Crystal & Symmetry & Theory & Remark & Formation energy [eV per atom] & measured \\
\hline
intermetallic RuIrCo & P3m1 & PET-OMat-S (machine-learned potential) & - & 0.09 & - \\
intermetallic ScVGa$_{2}$ & Pmmm & DFT (PBEsol) & - & -0.37 & - \\
ReSSe & P6$_{3}$mc & PBE+D3(BJ) & - & -0.25 & - \\
Cr$_{3}$Ge (chromium germanide) & Pm$\bar{3}$m & r2SCAN meta-GGA & doubtful: it includes the strain energy of another functional's geometry & 0.35 & - \\
AuBiO$_{2}$ (gold bismuth oxide) & P4mm & r2SCAN meta-GGA & doubtful: it includes the strain energy of another functional's geometry & -0.39 & - \\
Sr$_{4}$Cr$_{6}$MoO$_{16}$ (strontium chromium molybdenum oxide) & C2 & PBE+U & - & -2.38 & - \\
CaAgAs (calcium silver arsenide) & P6$_{3}$/mmc & DFT (PBEsol) & - & -0.76 & - \\
PbCaSn$_{2}$O$_{6}$ (lead calcium tin oxide) & P4/mmm & DFT (PBE) & - & -1.75 & - \\
Sn$_{2}$SiC & P$\bar{6}$m2 & DFT-LDA & - & 1.97 & - \\
intermetallic Co$_{3}$Cu & I4/mmm & PET-OMat-S (machine-learned potential) & - & 0.11 & - \\
alpha-NaS & P$\bar{6}$2m & DFT (PBEsol) & - & -0.84 & formation enthalpy -48.1 kcal/mol (298 K) \\
NbWCN & Fdd2 & SevenNet-l3i5 (machine-learned potential) & - & -0.46 & - \\
ZnGeTe$_{2}$ & R$\bar{3}$m & DFT-LDA & - & -0.12 & - \\
intermetallic Ag$_{2}$CdPb & Fm$\bar{3}$m & DFT (PBEsol) & - & 0.10 & - \\
ordered Hf$_{0.5}$Ti$_{0.5}$N & C2/m & MACE-MPA-0 (machine-learned potential) & - & -1.79 & - \\
ordered Si$_{0.75}$Ge$_{0.25}$O$_{2}$ & C2 & r2SCAN meta-GGA & doubtful: it includes the strain energy of another functional's geometry & -2.62 & - \\
RuMnCoSi (ruthenium manganese cobalt silicide) & F$\bar{4}$3m & vdW-DF-cx & - & -0.39 & - \\
Hf2ZrVN4 & Cmmm & PET-OMat-S (machine-learned potential) & - & -1.59 & - \\
HgZn$_{2}$S$_{3}$ (mercury zinc sulfide) & P3m1 & WC & doubtful: it includes the strain energy of another functional's geometry & -0.58 & - \\
intermetallic Pd$_{3}$In$_{4}$Sn & P4mm & rev-vdW-DF2 & doubtful: it includes the strain energy of another functional's geometry & -0.25 & - \\
Pd4Bi3Sb & P-6m2 & MACE-MPA-0 (machine-learned potential) & - & -0.36 & - \\
Ta$_{3}$TiP$_{4}$ (tantalum titanium phosphide) & Pm$\bar{3}$m & DFT (PBE) & - & -0.62 & - \\
BiTaSe$_{4}$ (bismuth tantalum selenide) & Cmmm & PET-MAD-S 1.6 (machine-learned potential) & - & -0.43 & - \\
cubic CsPbBr$_{3}$ & Pm$\bar{3}$m & SevenNet-0 (machine-learned potential) & - & -1.42 & - \\